Simulation summary

1. cubic ZnS(111)A/hexagonal Si3N4(0001) interface: r2SCAN+rVV10 work of separation 1.85 J/m², shortest distance across 1.92 Å, interface dipole -1.71 eV
2. CuTe(001)/AlGaAs2(100) [zincblende (110)] interface: r2SCAN+rVV10 (remark: this method failed a lab check: work of separation) work of separation 0.277 J/m²
3. Fm-3m HfC(100) on P63/mmc Cd(0001): r2SCAN+rVV10 work of separation 1.52 J/m², shortest distance across 2.23 Å, contact potential 0.501 eV
4. P-3m1 SnS2(0001) on P-3m1 MgI2(0001): r2SCAN+rVV10 work of separation 0.193 J/m², shortest distance across 3.74 Å, interface dipole 0.0935 eV